RbB3O5 (P212121) was studied in r²SCAN, where its largest shear thickness coupling k2 equals 3.1 %, its largest clamped film e31f equals 0.33 C/m² and its largest harvesting figure equals 2.5 GPa.
MnAl2TiO6 (R3) was studied in r2SCAN+U and HSE06, where its largest shear thickness coupling k2 equals 3.7 %, its largest clamped film e31f equals 1.17 C/m² and its largest harvesting figure equals 10.2 GPa.
Within r2SCAN+U and HSE06, FeInAs2O8 (I-4m2) is found to have a largest shear thickness coupling k2 of 3.0 %, a largest clamped film e31f of 0.64 C/m² and a largest harvesting figure of 2.9 GPa.
Within r2SCAN+rVV10 and r2SCAN, Al2ZnTe3Se (P1) is found to have a largest shear thickness coupling k2 of 0.2 %, a largest clamped film e31f of 0.08 C/m² and a largest harvesting figure of 0.08 GPa.
Al2GeO4 (Ama2) was studied in r²SCAN, where its largest shear thickness coupling k2 equals 13.2 %, its largest clamped film e31f equals 0.71 C/m² and its largest harvesting figure equals 6.8 GPa.
Within r²SCAN, GaZn2PN4 (I-4) is found to have a largest shear thickness coupling k2 of 2.0 %, a largest clamped film e31f of 0.53 C/m² and a largest harvesting figure of 3.2 GPa.
CdCu2SiSe2S2 (C2) was studied in r²SCAN, where its largest shear thickness coupling k2 equals 1.6 %, its largest clamped film e31f equals 0.26 C/m² and its largest harvesting figure equals 0.7 GPa.
Within r²SCAN, Cd2MgO3 (Cc) is found to have a largest shear thickness coupling k2 of 18.6 %, a largest clamped film e31f of 1.02 C/m² and a largest harvesting figure of 12.9 GPa.
Within r2SCAN+U and HSE06, Sn2FeZnO6 (P1) is found to have a largest shear thickness coupling k2 of 10.3 %, a largest clamped film e31f of 0.93 C/m² and a largest harvesting figure of 7.3 GPa.
C5A3 (pentacalcium trialuminate) was studied in r²SCAN, where its largest shear thickness coupling k2 equals 1.2 %, its largest clamped film e31f equals 0.24 C/m² and its largest harvesting figure equals 0.7 GPa.
Within r2SCAN+rVV10 and r2SCAN, In5As3S3 (Pmm2) is found to have a largest shear thickness coupling k2 of 5.2 %, a largest clamped film e31f of 0.30 C/m² and a largest harvesting figure of 0.9 GPa.
Within r²SCAN, SrSi6N8 (Imm2) is found to have a largest shear thickness coupling k2 of 2.3 %, a largest clamped film e31f of 0.91 C/m² and a largest harvesting figure of 7.3 GPa.